[r2SCAN+rVV10 shifted to the HSE06 gap] Ag3VTe4 in Pmn21: refractive index in the long-wavelength limit = 3.83, clamped-ion dielectric permittivity ε(∞) = 14.7, 589 nm refractive index = 3.65, Δn(λ → ∞) = 0.067, optical birefringence at 589 nm = 0.709, direct-transition absorption onset at α = 1 × 10⁴ cm⁻¹ = 1.02 eV
[r2SCAN+rVV10] Ni(H2PO2)2·6H2O in C2/c, No. 15: CBM effective mass = 3.70 m0
[r²SCAN] Zn4MgSc in F-43m, No. 216: cell volume per atom = 16.3 A^3/atom
[r²SCAN] SnGaIn2Ag in P4/nmm, No. 129: tin 5p density of states at the Fermi energy per eV per tin atom = 0.38